DFT results

DFT-PBEsol run on face-centered cubic Hf finished: cell length a = 4.425 Å, D_calc = 13.69 g/cm^3, average nearest-neighbour interatomic distance = 3.129 Å, shortest interatomic distance = 3.129 Å [measured: Hf (α, P63/mmc): density 13.3 g/cm³]
DFT-PBEsol run on AgTlTe (Pnma, No. 62), (010)-oriented surface, 9.9 Å film (remark: doubtful: it includes the strain energy of another functional's geometry) finished: γ_surf = 0.32 J m-2
DFT-PBE run on Si3Ge2Sn (Imm2, No. 44), (010)-oriented surface, 6.0 Å film, hydrogen-capped (remark: doubtful: it includes the strain energy of another functional's geometry) finished: E_surf with the bulk solid and H2 molecules as reference states = 0.206 J m-2
r²SCAN+SOC run on α-WSi2, (001)-oriented surface, 7.8 Å film finished: work function Φ = 4.62 eV [measured: WSi2 (I4/mmm): work function 4.7 eV (approximate mid-value of reported values)]
DFT-PBE run on Li2ZrTeO6 (R3, No. 146), Pb_Li center (site 2 of 2), 25% Pb (remark: doubtful) finished: total spin moment per cell = 0.416 Bohr magnetons, highest spin magnetic moment among all atomic sites = 0.078 Bohr magnetons
r²SCAN+SOC run on RbAu4In2 (I4/mcm, No. 140), (101)-oriented surface, 6.0 Å film finished: work function Φ = 3.41 eV
PBE+D3(BJ) run on CdI2-type SnSe2, ultrathin sheet, 5 layers finished: calculated minimum direct band gap = 0.833 eV [measured: bulk SnSe2 (CdI2 type, P-3m1): smallest direct gap 1.62 eV (single crystal, 300 K, forbidden direct transitions, optical absorption edge)]
DFT-r2SCAN run on Si3C (P-4m2, No. 115), Al_Si center (next to 4 Si), 8.33% Al finished: density of states within about 0.4 eV of the Fermi energy = 0.163 states/eV per atom
HSE06@PBE run on Ga3P2As (P3m1, No. 156), (11-20)-oriented surface, 7.7 Å film finished: calculated band gap = 1.71 eV
MACE-MPA-0 (machine-learned potential) run on Si6BiGe5 (P1, No. 1), far pair finished: energy of the pair relative to the two isolated defects = -0.269 eV
MACE-MPA-0 (machine-learned potential) run on LaYSb2 (R-3m, No. 166), (11-20)-oriented surface, 9.0 Å film finished: γ_surf = 0.94 J m-2
DFT-r2SCAN run on TaTi5C4Si2 (P3m1, No. 156) finished: cell length a = 3.077 Å, c = 17.76 Å